Simulation summary

Calculations on an H atom (of a hydroxyl; nearest O at 1.048 and 1.45 Å; its O has Ga at 1.89 Å (which has 4 O), Ga at 1.89 Å (4 O)) at interstitial H (charge +1; as a hydroxyl; nearest metals Ga at 2.2 Å, Ga at 2.3 Å, Ga at 2.6 Å, Ga at 2.8 Å and Ga at 3.4 Å) in a-Ga-Zn-O (cation ratio Ga:Zn = 2:1) with r²SCAN (remark: such values missed their lab check, which had only other elements; a learned potential made the glass) yield a quadrupolar coupling C_Q(²H) of 0.108 MHz and a ηQ of 0.26.
With HSE06 on r²SCAN geometries, we obtain for a Ga atom (with a share of the trapped electrons; neighbours O at 1.91 and 1.98 Å; nearest metal Zn at 2.57 Å; 2.39 Å from the defect) at an O vacancy holding one H (charge -1; as H on metal; the missing O was bonded to 3 In and 1 Ga; nearest metals In at 2.1 Å, In at 2.3 Å, Ga at 2.4 Å, In at 2.6 Å and Ga at 3.7 Å) in amorphous InGaZnO4 (remark: such values missed their lab check; a learned potential made the glass; metals trap two of the electrons, and in HSE06 such forms are almost never as stable as charge +1; the sign means little, as η is near 1) a ⁷¹Ga NMR quadrupolar coupling parameter C_Q of -41.7 MHz and a ηQ of 0.92.
With HSE, we obtain for a Ta substitutional on Hf in ferroelectric orthorhombic hafnium oxide (net spin 2 μB at charge -1 and 1 μB at charge -2) (remark: one charge is never the lowest (negative U); such values missed their lab check) a reorganization energy in charge state -1, from the optimized geometry of charge state -2 of 1.75 eV, a S (q = -1, from the q = -2 geometry) of 71, an effective phonon energy ħΩ in charge state -1, along the -1/-2 configuration coordinate of 22 meV, an effective phonon energy ħΩ in charge state -2, along the -1/-2 configuration coordinate of 23 meV and a full width at half maximum of the emission band at 0 K for hole capture at charge -2 of 0.46 eV.
With rev-vdW-DF2//r²SCAN+rVV10, we obtain for initially clean Cu(111) after adsorption of 18.2 N atoms per nm² (0.66 nm² cell) (remark: a rebuilt layer, which a real surface needn't reach; r2SCAN+rVV10 missed its lab check on level shifts) a work function (WF) of 5.02 eV and a work function change relative to the unmodified surface of -0.04 eV.
Calculations on the surface reaction CoCl2_ads → CoCl_ads + Cl_ads on CoSi(100), Co/Si termination with rev-vdW-DF2 yield a transition-state Co–Cl bond length for the bond being broken of 3.15 Å, a transition-state imaginary-mode wavenumber with immobile slab atoms, sign dropped of 103 cm-1, a q_ads(TS), net Bader charge of -1.08 e and a zero-point vibrational energy correction to the forward reaction barrier of -0.02 eV.
Calculations on the Σ57 (871)[-111] symmetric tilt grain boundary in fcc Rh with RPBE (remark: not checked against measurements; a lower structure may exist; the work of separation may be too high; may not be converged; may depend on the cell's size) yield a work of separation into two free surfaces of 3.26 J m-2.
With PBEsol on rescaled r²SCAN geometries, we obtain for a free-standing 0.72 nm thick (100) film of NiAl [Pm-3m] (5 atomic layers, both faces Al-terminated, with 6.1 O atoms/nm² adsorbed in an ordered layer on the top face, 300 K, current along [011]) (remark: not checked against measurements; for the clean film: a slightly lower magnetic state may exist) a ballistic conductance normalised by that of the bare film for the same transport direction of 0.727.
Calculations on the C–Pd pair (neutral atoms, isolated) (lowest electronic state found) with scalar-relativistic r²SCAN yield an excitation energy from the lowest to the next electron configuration found at 0.6 Å of 0.29 eV, an excitation energy from the lowest to the next electron configuration found at 0.7 Å of 0.59 eV, an excitation energy from the lowest to the next electron configuration found at 0.8 Å of 0.68 eV, an excitation energy from the lowest to the next electron configuration found at 0.9 Å of 0.71 eV, an excitation energy from the lowest to the next electron configuration found at 1 Å of 0.68 eV and an excitation energy from the lowest to the next electron configuration found at 1.1 Å of 0.60 eV.
Calculations on an H atom (neighbours In at 1.86 Å (which has 6 O), In at 2.11 Å (3 O); nearest O at 2.47 and 2.62 Å) at an O vacancy holding one H (charge -1; as H on metal; the missing O was bonded to 2 In and 1 Ga; nearest metals In at 1.4 Å, In at 1.9 Å, Ga at 2.2 Å, In at 3.4 Å and In at 3.4 Å) in a-In-Ga-O (cation ratio In:Ga = 2:1) with r²SCAN (remark: such values missed their lab check, which had only other elements; a learned potential made the glass; metals trap two of the electrons, and in HSE06 such forms are almost never as stable as charge +1) yield a quadrupolar coupling C_Q(²H) of 0.040 MHz and a ηQ of 0.19.
With GGA-PBEsol, we obtain for GaN (wurtzite), Zn content 4.17% and Nb content 2.08% of cation sites (stress-free, one quasi-random Ga45Zn2NbN48 cell, single domain) (remark: not checked against measurements) an e33 of 0.78 C/m2, an e31 of -0.42 C/m2, an e15 of -0.28 C/m2 and an e31,f piezoelectric coefficient of a substrate-clamped film of -0.63 C/m2.
Calculations on the dissociation of adsorbed H2 into 2 H adatoms on Mo(321) with SiCl preadsorbed at 5.4 nm⁻² (1.11 nm² cell) with harmonic transition-state theory on rev-vdW-DF2 (remark: this method missed its lab check on clean surfaces' barriers; an adsorbed state may be short-lived; it may split as it lands; the layer is metastable) yield a log10 of the forward rate constant in s⁻¹ at 200 °C of 12.2, a log10 of the forward rate constant in s⁻¹ at 300 °C of 12.4 and a log10 of the forward rate constant in s⁻¹ at 400 °C of 12.5.
With PBEsol on HSE06 geometries, we obtain for Au on Si's site next to interstitial F in diamond cubic Si [Fd-3m] (charge 0, spin 1, about Cs symmetry, nucleus: Si with 3 Si at 2.33 to 2.34 Å and 1 Au at 2.43 Å, with the most spin, mean of 3 alike) (remark: the ground state is unsure) a N↑ − N↓ in the atom's Voronoi cell of 0.212 electrons.
Calculations on gaseous B(CH2SiMe3)Cl (name: chloro(trimethylsilylmethyl)boron) with ωB97M-V//ωB97X-D3(BJ) (remark: not checked against measurements) yield an adiabatic electron affinity Eea of 0.74 eV.
Calculations on polar orthorhombic Hf0.5Zr0.5O2 (space group 29) with cation-site La at 6.25% and compensating O vacancies on 1.56% of the O sublattice (clamped to the polar phase's (111) plane at -1% biaxial strain, in its own lowest orientation, one quasi-random Hf15Zr15La2O63 cell) with LDA (remark: not checked against measurements) yield a pseudocubic short-axis length of 5.006 Å, an intermediate edge length of the pseudocubic cell of 5.052 Å and a longest edge of the pseudocubic cell of 5.198 Å.
With r²SCAN+rVV10, we obtain for wurtzite Al0.75Sc0.25N alloyed with Si at 4.17% of the metal sites and C at 4.17% of the non-metal sites (stress-free, one quasi-random Al34Sc12Si2C2N46 cell) a mean BEC of N perpendicular to c of -2.74 e, a mean BEC of N along c of -2.89 e, a mean BEC of C perpendicular to c of -2.49 e and a mean BEC of C along c of -3.15 e.
With r²SCAN, we obtain for cadmium-doped P6₃mc GaN with 1.39% substitution on the gallium sublattice (6.1×10²⁰ dopant atoms/cm³) (periodic array of neutral dopants, at the undoped r2SCAN lattice, no spin-orbit coupling) (remark: not checked against measurements; its carriers are neither clearly free nor bound; the valence band edge is ill-defined) an energy shift on doping of the lowest component of the split valence band maximum in the minority-spin channel of -0.137 eV, a spectral weight of the lowest-lying minority-spin level derived from the valence-band edge of 33 %, a shift of the second-lowest minority-spin VBM-derived level upon doping of 0.141 eV and a minority-spin spectral weight of the second-lowest VBM sublevel of 63 %.
Calculations on the gas-phase reaction ZrCl4(NHMe2) → ZrCl4 + HNMe2 with CCSD(T)//PBE0-D3(BJ) (remark: not checked against measurements) yield a bond dissociation enthalpy at 298 K of 110.8 kJ/mol.
With r²SCAN, we obtain for wurtzite AlN with B on 4.17% of the cation sites ((0001) film at +1% biaxial strain, one quasi-random Al46B2N48 cell, uniform polarization reversal through the layered hexagonal structure) (remark: not checked against measurements) a ferroelectric switching energy barrier of 362.4 meV per formula unit and an energy of the switched state relative to the initial state, with the dopant sites unchanged of 0.0 meV per formula unit.
With RPBE ΔSCF on r²SCAN+rVV10 geometries, we obtain for a Cl atom (bonded to Ti of the surface; one of 2 alike) of reacted Cl2 (split into 2 × Cl (on Ti)) on pristine C54 TiSi2(001) (coverage 0.64 per nm²) (remark: not checked against measurements; the thin slab distorts; the surface is metastable, as it has a lower form; other products may be lower) a Cl 2p3/2 binding energy shift relative to Cl bonded to Cl in gas-phase Cl2, after adding the work function of the adsorbate-free surface of -6.10 eV.
With ωB97X-D3(BJ), we obtain for gaseous TiCl3(NMe2) (name: trichloro(dimethylamido)titanium) a Hirshfeld charge on Ti of 0.43 e, a least positive chlorine partial atomic charge (Hirshfeld) of -0.18 e, a maximum Hirshfeld partial charge among the Cl atoms of -0.15 e and a Hirshfeld charge on the NMe2 ligand of 0.07 e.
Calculations on an Al substitutional on Si in 4H-silicon carbide [P63mc, No. 186] (4H polytype, charge 0, spin 1/2, on the hexagonal site of Si, about C1 symmetry, nucleus: Si with 4 C at 1.85 to 1.90 Å, 1.85 Å from the atom with the most spin, mean of 2 alike) with HSE (remark: the cell is far too small for this state; sensitive to the k-mesh; the isotropic part lacks core polarization) yield an isotropic hyperfine constant a(²⁹Si) of 11.6 MHz and an anisotropic part b of the silicon-29 hyperfine interaction (where A∥ = a + 2b) of -0.30 MHz.
Calculations on the Mo–Ag pair (neutral atoms, isolated) (lowest electronic state found, head-on collision, by centre-of-mass energy) with scalar-relativistic r²SCAN (remark: not checked against measurements) yield a distance of closest approach at 1000 eV of 0.692 Å and a distance of closest approach at 3000 eV of 0.4912 Å.
With HSE06 (partly with r²SCAN force constants) + T-matrix and Boltzmann transport, we obtain for an I substitutional on P in zinc blende indium phosphide [F-43m, No. 216] (charge +2, no free-carrier scattering, 1e20 defects/cm³) (remark: the same calculation in r2SCAN missed its lab check on dopants that give free carriers; the defect's scattering is probably a little low) a phonon thermal conductivity at 200 K of 27.4 W/mK, a phonon thermal conductivity at 400 K of 15.9 W/mK and a phonon thermal conductivity at 600 K of 11.5 W/mK.
With transition-state theory on r²SCAN+rVV10, we obtain for the reaction thiophene → C4H3S* + H* (by C-H scission) on bare tungsten(110) (1.13 nm² cell, gas at 10 Pa) (remark: this method missed its lab check on sticking probabilities; assumes that the H is carried off; with estimated vibrations) a lg(r_net / s⁻¹) per site, competing pathways excluded, T = 150 °C of 3.5, a lg(r_net / s⁻¹) per site, competing pathways excluded, T = 250 °C of 4.3, a lg(r_net / s⁻¹) per site, competing pathways excluded, T = 350 °C of 4.4 and a lg(r_net / s⁻¹) per site, competing pathways excluded, T = 450 °C of 4.3.
Calculations on HCO* dissociation to CO* + H* over the Ru/Si-terminated CsCl-type RuSi(110) slab with RPBE//rev-vdW-DF2 (remark: the saddle is mainly another motion than the bond's breaking) yield an intrinsic activation energy of the surface step, from the adsorbed reactant of 0.24 eV.
With optB88-vdW//rev-vdW-DF2, we obtain for the heterogeneous reaction PtF6(gas) + 3 H2(gas) → Pt(solid) + 6 HF(gas) (remark: this method missed its lab check, putting depositions too far uphill) a reaction energy (electronic) of -8.26 eV, a reaction Gibbs energy at 200 °C with all gaseous species at partial pressures of 1 bar of -9.39 eV, a reaction Gibbs energy at 300 °C with all gaseous species at partial pressures of 1 bar of -9.70 eV and a reaction Gibbs energy at 400 °C with all gaseous species at partial pressures of 1 bar of -10.01 eV.
Calculations on Si on Zn's site in zinc-blende ZnSe [F-43m] with r²SCAN with HSE06 band edges (remark: a charge may not be stable; such peaks were too low in GaN) yield a luminescence peak if a centre of charge +1 captures a hole radiatively of 1.02 eV.
Calculations on Si-Ge bond breaking by HF(aq) in SiGe modeled as a SiH(GeH3)(SiH3)-GeH3 cluster (3 further explicit waters, etchant at 1 mol/L, associative path) with ωB97M-V/SMD//B3LYP-D4 (remark: this method missed its lab check; the change with temperature is unreliable; ωB97M-V's barriers for Ge and SiGe are far above those from measured etch rates) yield a largest free energy barrier at 80 °C measured from the reactants or any preceding minimum of 112.6 kJ/mol and a decadic logarithm of the Eyring–Polanyi rate per bond in s⁻¹ at 80 °C with etchant at 1 mol dm⁻³ of -3.8.
Calculations on the gas-phase dissociative electron attachment e⁻ + Cu(CNMe) → Cu + CNMe⁻ (as loosely held pieces) (CNMe: methyl isocyanide) with B2GP-PLYP-D3(BJ)//ωB97X-D3(BJ) (remark: not checked against measurements) yield a thermochemical threshold at 0 K of 0.96 eV.
Calculations on the second transition state in the aqueous oxidation of the Si-Si bond of SiH(GeH3)(SiH3)-SiH3 (a cluster model of SiGe) by HO2⁻ (3 further explicit waters, etchant at 1 mol/L, multistep oxidation; at this point: Si-O forms, Si-Si breaks and O-O breaks) with B3LYP-D4/C-PCM yield a Si(central)–Si(leaving) bond length of 2.512 Å, an imaginary frequency magnitude of 332 cm-1, a r(Si–O, forming) of 2.638 Å and a bond angle between the attacking and departing groups of 40 degrees.
With ωB97M-V/SMD//B3LYP-D4, we obtain for the aqueous cleavage of the In-As bond of InCl2(H2O)-AsH2 (a cluster model of InAs) by acid hydrolysis with H3O⁺ (3 further explicit waters, etchant at 1 mol/L, hydrolysis) (remark: this method missed its lab check; the metal has fewer neighbors than in many solids, so may react far more easily than its film; the metal may hold too few waters; ωB97M-V's barriers on metals are below measured ones) a gas-phase ΔEel part of the activation Gibbs energy at 25 °C of 21.3 kJ/mol, a solvation part of ΔG_act (continuum model, T = 25 °C) of -3.5 kJ/mol, a ΔZPVE term in ΔG‡ (25 °C) of -0.3 kJ/mol, a thermal enthalpy term in the activation free energy at 25 °C of -4.2 kJ/mol and a ΔG‡ − ΔH‡ at 25 °C (entropic term, −TΔS‡) of 64.2 kJ/mol.
Calculations on a regular Ga-O bond near the interface of amorphous Al2O3 on β-Ga2O3(-201) (1.8 Å into the β-Ga2O3 from interface 1, total charge 0, reaction: Ga-O + H2 → Ga-H + H-O) with r²SCAN+rVV10 (remark: one path at one site in one model; an end point may not be fully relaxed; not checked against measurements) yield an apparent reaction barrier measured from the isolated neutral site and gaseous H2 of 3.22 eV.